water-induced rupture of the Si–Si bond in the model SiGe cluster Si(GeH$_3$)$_2$(OH)-SiH$_3$ in aqueous medium, pure water, 3 explicit water molecules added, direct reaction, no adduct formed / r²SCAN-D4/SMD//B3LYP-D4 (remark: this method missed its lab check) / Gibbs free energy of the reactant complex relative to the separated reactants at 25 °C: 9.7 kJ mol⁻¹ / ΔG(TS1) vs. separated reactants (Si-O forms, Si-Si breaks, H transfer, 25 °C): 102.7 kJ mol⁻¹ / ΔG of the intermediate vs. separated reactants (bond broken, new group bound to the center, 25 °C): 85.4 kJ mol⁻¹ / ΔG of TS2 vs. separated reactants (H transfer, 25 °C): 81.6 kJ mol⁻¹ / Gibbs energy ΔG of the post-reactive complex relative to the reactants at infinite separation (25 °C): -67.1 kJ mol⁻¹
clean Si(001)-(2×1) with a subsurface P atom under the reaction site, reaction AsH3(g) → AsH2* + H* (dissociative adsorption) at the two atoms of one dimer (bare Si and bare Si), surface cell area 2.36 nm² / transition-state theory on RPBE//r²SCAN+rVV10 (remark: r2SCAN+rVV10 missed its lab check on barriers; a lower path may exist; the adsorbed state is at another site) / log k (base 10, s⁻¹) referenced to the adsorbed state, T = 400 °C: 8.3 / log k (base 10, s⁻¹) referenced to the adsorbed state, T = 600 °C: 9.2 / log k (base 10, s⁻¹) referenced to the adsorbed state, T = 800 °C: 9.7 / log k (base 10, s⁻¹) referenced to the adsorbed state, T = 1000 °C: 10.1
4H-silicon carbide, Mg-on-Si substitution, Wyckoff 2a site with 4 C neighbours, mean distance 1.88 Å, chemical potentials set to the elemental phases / r²SCAN with HSE06 band edges (remark: a lower state may be missing; not checked against measurements) / energy of defect formation with the Fermi level at the gap centre: 3.66 eV / most stable charge state with the Fermi level at midgap: -2 e
amorphous oxide with a metal composition of In:Ga:Zn = 5:1:3, In atom (neighbours O at 2.03, 2.12, 2.25, 2.26 and 2.59 Å; H at 1.96 Å; nearest metal Ga at 2.95 Å; 1.96 Å from the defect) at an O vacancy holding two H (charge +2; as one H on metal and a hydroxyl; the missing O was bonded to 2 In and 1 Zn; nearest metals In at 2.0 Å, In at 2.1 Å, Zn at 2.3 Å, In at 3.2 Å and Zn at 3.3 Å) / DFT (r2SCAN) (remark: not checked against measurements; a learned potential made the glass; without the cell's charged background, about 0.2 eV higher per unit of positive charge; with the core hole its sign may differ) / In 1s XPS binding energy shift (initial-state approximation) referenced to the mean of all In sites in the defect-free film: 0.93 eV / In 1s binding energy shift without final-state effects, relative to the same atom in the absence of the defect: 0.42 eV
initially bare cubic TaN(100), after replacing 7.8 N per nm² by O, 0.77 nm² cell / r²SCAN+rVV10 (remark: a rebuilt layer, which a real surface needn't reach; the starting surface has a lower form) / back bonds broken per computational cell: 16
polar o-phase (Pca21) Hf$_{0.75}$Zr$_{0.25}$O$_2$ containing uncompensated O vacancies at a site concentration of 1.56%, cell relaxed to zero stress, single Hf$_{24}$Zr$_8$O$_{63}$ SQS, all units switched together through Pbcm, oxygen penetrating the cation planes / r²SCAN+rVV10 (remark: not checked against measurements) / polarization reversal barrier: 149.4 meV per formula unit / energy of the polarization-reversed state with respect to the starting state, for a fixed dopant arrangement: 1.9 meV per formula unit / spontaneous polarisation along c, taken as half the switched charge: 66.9 μC/cm²
amorphous oxide with a metal composition of In:Ga:Zn = 2:1:1, H atom (neighbours Zn at 1.69 Å (which has 4 O), In at 2.07 Å (5 O); nearest O at 2.32 and 2.45 Å) at interstitial H (charge 0; as H on metal; nearest metals Zn at 1.7 Å, In at 2.1 Å, Zn at 2.6 Å, In at 2.8 Å and In at 3.0 Å) / DFT (r2SCAN) (remark: a learned potential made the glass; the structure isn't a minimum in HSE06; this form is never the stable one in HSE06) / s-like net spin within the atom's PAW radius: 0.144 electrons
gas-phase oxidative addition of NH$_3$ to Ir(Me-amd)(CO)$_2$ to give IrH(Me-amd)(NH$_2$)(CO)$_2$, Me-amd: N,N'-dimethylacetamidinate / ωB97M-V//ωB97X-D3(BJ) / Eckart κ(T) for the highest transition state at T = 100 °C: 4.4 / Eckart κ(T) for the highest transition state at T = 200 °C: 2.3 / Eckart κ(T) for the highest transition state at T = 300 °C: 1.7 / Eckart κ(T) for the highest transition state at T = 400 °C: 1.5
a free-standing (0001) film of 6 cation layers cut from wurtzite (P63mc) AlN, 2×2 cell, with 1 × (N³⁻ added on the positive face and N³⁻ taken off on the negative face) per 33 Å² cell / r²SCAN+rVV10 (remark: not checked against measurements) / average bond length of 3-fold coordinated N at the positive polar surface: 1.91 Å / average Bader charge of 3-fold coordinated N on the positive polar surface: -2.11 e / average bond length of 4-fold coordinated N at the positive polar surface: 1.91 Å / average Bader charge of 4-fold coordinated N on the positive polar surface: -2.40 e
the gas-phase dissociation RuH(PF3) → Ru(PF3) + H / B2GP-PLYP-D3(BJ)//ωB97X-D3(BJ) (remark: not checked against measurements) / bond strength (BDE, 0 K): 2.77 eV
Si(111), with one H on each top Si atom, etch step (*Si)GeH3 + HCl(g) → *SiH + GeH3Cl(g) (HCl breaking the last Ge-Si back bond), 1.15 nm² cell / transition-state theory on ωB97M-V//r²SCAN+rVV10 (remark: r2SCAN+rVV10 missed its lab check on barriers) / log10 r (r in s⁻¹ per free site) from the gas phase at 1 Torr, 25 °C: -24.7 / log10 r (r in s⁻¹ per free site) from the gas phase at 1 Torr, 250 °C: -13.1 / log10 r (r in s⁻¹ per free site) from the gas phase at 1 Torr, 600 °C: -6.7 / common logarithm of the elementary-step rate constant in s⁻¹ at 25 °C, referenced to the adsorbed state: -17.9
the gas-phase dissociative ionization e⁻ + ReO(OMe) → ReO + OCH3⁺ (rearranged) + 2 e⁻ / r²SCAN-D4//ωB97X-D3(BJ) (remark: not checked against measurements; a ground state's spin is unsure; lacks the spin-orbit correction) / thermodynamic threshold (T = 0 K): 12.14 eV
Co on the Sc sublattice at the Σ3 (112)[1$\bar{1}$0] symmetric tilt GB of Cu3Au-structured Al$_3$Sc, most open Sc substitutional site, solute coverage 1/1.64 nm⁻² / DFT (r2SCAN) (remark: not checked against measurements) / energy change on moving the solute from a substitutional site in bulk Al$_3$Sc to the segregation site: -0.84 eV
reaction [TeOF$_3$(OH)$_2$]⁻ + HF ⇌ [TeOF$_4$(OH)]⁻ + H$_2$O in aqueous solution / r²SCAN-D4/SMD//B3LYP-D4 with no outer waters (remark: not checked against measurements, and ωB97M-V/SMD's mean absolute error on binding constants is 8.1 log units) / decimal logarithm of the equilibrium constant K at 25 °C: 3.8
gas-phase reaction SiH2Me2 + H2O → SiH2Me(OH) + CH4 / r²SCAN-D4//PBE0-D3(BJ) / reaction enthalpy change, ΔH$_{rxn}$ (298 K): -96.6 kJ mol⁻¹
W2C in P-31m, interstitial Ag / DFT (r2SCAN) / Ag Bader charge: -0.18 e / μ(Ag): 0.0 μ_B / relaxation volume ΔV$_{rel}$: 15.5 Å^3 / minimum Ag-C distance: 2.30 Å / minimum Ag-W distance: 2.53 Å